First-principles data

According to CCSD(T)-corrected RPA+rSE//r2SCAN+rVV10, Mo(CO)6 on an a-SiO2 surface with an OH density of 4.1 nm⁻² (molecular adsorbate, areal density 0.69 nm⁻²) (remark: not checked against measurements; the cluster correction is less sure than usual; one small patch, and a learned potential made the glass; the surface is metastable, as it has a lower form) has an adsorption energy E_ads (negative = exothermic) of -0.68 eV.